Calculated properties

Crystal	Symmetry	Functional	Remark	Formation energy referenced to the P-43m phases of ZnCd₃Te₄ and ZnCd₃Se₄ [meV atom⁻¹]
Cd3 Se1 Te3 Zn1	R3m, #160	HSE06	doubtful: it includes the strain energy of another functional's geometry	11.99